Formula	System	Functional	Remark	Result
Si(100)-(2×1), with one Br on each dimer atom	one impact of a neutral 50 eV Ar atom, incident at 75° from the normal, on a line that passes 1.18 Å from Br 2.1 Å above the top and 0.66 Å from Br 2.1 Å above the top, slab at 0 K, depths below the host's highest atom, negative above it	r2SCAN molecular dynamics	one trajectory, not a mean	kinetic energy of the slab (at 0.8 fs) 0.00 eV; kinetic energy of the slab (at 5 fs) 0.00 eV; kinetic energy of the slab (at 9.2 fs) 0.00 eV; kinetic energy of the slab (at 13.4 fs) 0.00 eV; kinetic energy of the slab (at 17.6 fs) 0.00 eV; kinetic energy of the slab (at 21.7 fs) 0.00 eV
clean Si$_{0.5}$Ge$_{0.5}$(100)-p(2×2) surface with buckled dimers	one impact of a neutral 50 eV Ar atom, incident at 30° from the normal, on a line that passes 1.60 Å from Ge 1.5 Å below the top and 0.75 Å from Ge 2.9 Å below the top, slab at 0 K, depths below the host's highest atom, negative above it	r2SCAN molecular dynamics	one trajectory, not a mean	kinetic energy of the slab (at 0.8 fs) 0.00 eV; kinetic energy of the slab (at 5 fs) 0.00 eV; kinetic energy of the slab (at 9.2 fs) 0.00 eV; kinetic energy of the slab (at 13.4 fs) 0.00 eV; kinetic energy of the slab (at 17.7 fs) 0.03 eV; kinetic energy of the slab (at 22 fs) 0.21 eV
β-Si$_3$N$_4$(0001), bare and reconstructed	one impact of a neutral 35 eV Ar atom, normal-incidence trajectory aimed 0.1 Å off the highest atom (N), 0.10 Å from N at the top and 1.47 Å from Si at depth 0.6 Å below the top, slab at 0 K, depths from the highest host atom, positive downward	r2SCAN molecular dynamics	one trajectory, not a mean	kinetic energy of the slab (at 296.4 fs) 3.95 eV
initially bare monoclinic HfO2(-111), after adding 10.7 HF per nm²	one impact of a neutral 50 eV Ar atom, incident along the normal, on a line that passes 1.26 Å from H 0.3 Å below the top and 1.79 Å from F 0.2 Å below the top, slab at 0 K, depths below the host's highest atom, negative above it	r2SCAN molecular dynamics	the total energy wasn't well conserved; one trajectory, not a mean	kinetic energy of the slab (at 170.5 fs) 15.06 eV; kinetic energy of the slab (at 291.7 fs) 11.58 eV
initially bare TiN(100), after 5.6 exchanges per nm² of N for O	one impact of a neutral 25 eV Ar atom, normal impact, line of incidence missing the top O by 1.02 Å and the Ti 0.2 Å below the top by 1.35 Å, substrate at 0 K, z measured downward from the highest host atom, z < 0 above	r2SCAN molecular dynamics	one trajectory, not a mean	kinetic energy of the slab (at 38.5 fs) 10.03 eV; kinetic energy of the slab (at 75.9 fs) 7.74 eV; kinetic energy of the slab (at 126.4 fs) 8.99 eV; kinetic energy of the slab (at 157.3 fs) 9.60 eV; kinetic energy of the slab (at 171.3 fs) 6.63 eV; kinetic energy of the slab (at 199.4 fs) 6.15 eV
single layer of WSe$_2$	one impact of a neutral 5 eV H atom, at normal incidence, aiming point 0.1 Å from the highest-lying W atom, impact line 1.84 Å from a top Se and 1.87 Å from another top Se, slab temperature 0 K, depths taken below the host's highest atom, negative above it	r2SCAN molecular dynamics	one trajectory, not a mean	kinetic energy of the slab (at 63.8 fs) 0.08 eV
single layer of WS$_2$	one impact of a neutral 15 eV Ar atom, normal impact, line of incidence missing the top S by 0.49 Å and the W 1.6 Å below the top by 1.42 Å, substrate at 0 K, z measured downward from the highest host atom, z < 0 above	r2SCAN molecular dynamics	one trajectory, not a mean	kinetic energy of the slab (at 578.9 fs) 3.09 eV
uncovered MgO(100) substrate	one impact of a neutral 25 eV Ar atom, incidence angle 0°, b = 1.09 Å from the top O and b = 1.11 Å from the top Mg, T$_{slab}$ = 0 K, depth below the uppermost host atom, negative above	r2SCAN molecular dynamics	the total energy wasn't well conserved; one trajectory, not a mean	kinetic energy of the slab (at 230.8 fs) 7.21 eV
bare Mo(110)	one impact of a neutral 50 eV Ar atom, incident along the normal, on a line that passes 1.56 Å from Mo at the top and 1.68 Å from Mo at the top, slab at 0 K, depths below the host's highest atom, negative above it	r2SCAN molecular dynamics	one trajectory, not a mean	kinetic energy of the slab (at 134 fs) 7.50 eV; kinetic energy of the slab (at 178.3 fs) 11.53 eV; kinetic energy of the slab (at 644.8 fs) 7.94 eV
free monolayer of h-BN	one impact of a neutral 5 eV F atom, incident along the normal, aimed at a point 0.1 Å from the highest B atom, on a line that passes 0.10 Å from B at the top and 1.38 Å from N at the top, slab at 0 K, depths below the host's highest atom, negative above it	r2SCAN molecular dynamics	one trajectory, not a mean	kinetic energy of the slab (at 76.8 fs) 2.64 eV; kinetic energy of the slab (at 118.8 fs) 2.09 eV
a-SiO$_2$ surface model carrying 1.4 free OH per square nanometre	one impact of a neutral 35 eV Ar atom, perpendicular impact on a slab at 0 K, lateral offsets of 0.34 Å from O lying 0.6 Å below the uppermost host atom and 1.46 Å from Si lying 1.2 Å below it, depth negative above that atom	r2SCAN molecular dynamics	the total energy wasn't well conserved; one trajectory, not a mean; a learned potential made the glass	kinetic energy of the slab (at 38.3 fs) 15.05 eV; kinetic energy of the slab (at 51.6 fs) 10.07 eV; kinetic energy of the slab (at 92.1 fs) 11.42 eV; kinetic energy of the slab (at 135.4 fs) 13.14 eV; kinetic energy of the slab (at 216.9 fs) 12.71 eV; kinetic energy of the slab (at 325.6 fs) 10.26 eV